Simulation summary

Mo(NH$_{3}$)I$_{2}$* dissociation to Mo(NH$_{2}$)I$_{2}$* and H* on the Mo/N termination of β-Mo$_{2}$N(001); harmonic transition-state theory on RPBE//rev-vdW-DF2 (remark: the program warned about an electronic state; the barrier may be too low, as DFT didn't follow the whole path); log₁₀(k_−1/s⁻¹), reverse step, per site with θ = 1 for each reacting adsorbate, T = 300 °C: -0.3
alpha-Al2O3 in R-3c, F on O's site next to Y on Al's site, charge 0, spin 1/2, about C1 symmetry, nucleus: Y with 6 O at 2.08 to 2.97 Å and 1 F at 2.12 Å, part of the defect and with the most spin; DD-PBE0 on HSE06 geometries (remark: this charge is never the stable one); N↑ − N↓ in the atom's Voronoi cell: 0.312 electrons
Ge on Si's site near the interface of SiO2 on Si0.75Ge0.25(001) strained to Si, 1.6 Å into the amorphous SiO2 from interface 2, at a site bonded to 4 O, Fermi level at the VBM of Si0.75Ge0.25, against Ge and Si; r2SCAN (remark: one site in one model; not checked against measurements); defect formation energy E$_{f}$ for q = 0: 3.83 eV
clean TiN(100) slab, O atom (bonded to S, and to Ti of the surface) of intact adsorbed SOCl2, θ = 0.86 nm⁻²; PBEsol ΔSCF on r2SCAN+rVV10 geometries (remark: not checked against measurements; partly dissociated, with a bond stretched by over 18%; at best metastable, as a reacted form is lower); O 1s binding energy shift relative to O bonded to S in gas-phase SOCl$_{2}$ (work function of the adsorbate-free surface added): -5.02 eV
(0001) surface of β-Si$_{3}$N$_{4}$ with NH$_{2}$ and NH coverages of 6.0 and 6.0 nm⁻², Ta atom (in C8H21N3Ta; bonded to 3 N, and to N of the surface) of the adsorbed product of the step N-Ta(NtBu)(NEt2)2* + NH3 → N-Ta(NtBu)(NH2)(NEt2)* + HNEt2 (earlier: Ta(NtBu)(NEt2)3 binds at N-H and loses NEt2 as HNEt2), θ = 0.67 nm⁻²; r2SCAN on r2SCAN+rVV10 geometries (remark: the product may have lower forms); Bader effective charge of tantalum in the ground state: 2.46 e; QTAIM charge of Ta in the presence of the core hole, including the hole's charge: 2.23 e; adsorbate's uptake of Bader electrons in response to core ionisation (overstates the charge transfer): 0.32
amorphous phase of In-Ga-Zn-O with 1:4:1 cation stoichiometry, O atom (neighbours Zn at 1.88 Å (which has 4 O), Ga at 1.88 Å (4 O), Ga at 1.90 Å (5 O); 2.03 Å from the defect) at an O vacancy (charge +2; the missing O was bonded to 1 In, 2 Ga and 1 Zn; nearest metals Ga at 1.9 Å, Zn at 2.2 Å, In at 2.3 Å, Ga at 2.4 Å and Ga at 3.5 Å); r2SCAN (remark: such values missed their lab check; a learned potential made the glass; includes a lasting rearrangement of the glass); C_Q(¹⁷O): 6.30 MHz; asymmetry parameter of the nuclear quadrupole interaction: 0.39
amorphous gallium-zinc oxide (1:5 Ga:Zn), Ga atom (bonded to 4 O; 3.03 Å from the defect) at interstitial H (charge -1; as a hydroxyl; nearest metals Zn at 2.5 Å, Zn at 2.5 Å, Zn at 2.6 Å, Zn at 2.6 Å and Zn at 2.9 Å); LAK on r2SCAN geometries (remark: such values missed their lab check; a learned potential made the glass; it may ionize in a larger cell; metals trap two of the electrons, and in HSE06 such forms are almost never as stable as charge +1; includes a lasting rearrangement of the glass); ⁷¹Ga quadrupolar coupling constant C_Q: -16.0 MHz
wurtzite AlN in P63mc, interstitial Pt, neutral, 1e20 defects/cm³, averaged over directions; HSE06 (partly with r2SCAN force constants) + T-matrix and Boltzmann transport (remark: the same calculation in r2SCAN missed its lab check); suppression of the phonon thermal conductivity at 300 K: 77 %; extra thermal resistivity at T = 300 K: 10 m K/kW